First-principles data

Pt3NiO8 (space group R-3m), nanosheet, 2 monolayers
functional: HSE06
theoretical bandgap: 2.1 eV

(110)-oriented CaMgLa2 surface (space group P4mm), d_slab = 10.4 Å
functional: r2SCAN
theoretical bandgap: 0.0 eV

HfZrS2Se2 (space group Cm), nanosheet, 2 monolayers
functional: r²SCAN+D3(BJ)
theoretical bandgap: 1.1 eV

Pt7Ag4 (space group C2/m)
functional: r²SCAN-L
theoretical bandgap: 0.0 eV

Ti3W4 (space group R-3m), (0001) surface, 6.3 Å film
functional: BEEF-vdW
theoretical bandgap: 0.0 eV

TaAlCo4 (space group F-43m)
functional: PBEsol+DMFT
theoretical bandgap: 0.0 eV

(10-11)-oriented hexagonal close-packed Al surface, d_slab = 6.5 Å
functional: PBEsol
theoretical bandgap: 0.0 eV
expt.: bulk Al (Fm-3m): band gap = 0 eV (a metal, no gap)

(100)-oriented GaSb surface (space group I-4m2), d_slab = 10.9 Å
functional: HSEsol
theoretical bandgap: 0.0 eV
expt.: bulk GaSb (cubic, F-43m): band gap = 0.7 eV (300 K)